We ran HSE06 with independent particles on GaSiO3 (space group P-31m, #162) (wavelength: 248) and found that its absorption coefficient α at λ = 248 nm from the HSE06 band structure is 0 per μm, its electronic contribution to the relative permittivity from HSE06 bands at the independent-particle level is 3.06 and its constringence from HSE06 hybrid-functional bands is 50.7.